First-principles data

| crystal | space group | system | theory | result |
|---|---|---|---|---|
| tetragonal InGaB2N4 | I-4 | V_B⁰ (site 2 of 2), 32-atom cell | PBEsol | mean outward displacement of first-shell atoms from the defect site 0.241 Å; largest displacement magnitude among host-lattice atoms 0.255 Å |
| cubic LuAuSn(110) | F-43m | 4.6 Å film | PBEsol | mean NN distance 2.750 Å; film thickness measured between the outermost atomic centers 2.522 Å; shortest nearest-neighbor distance 2.696 Å |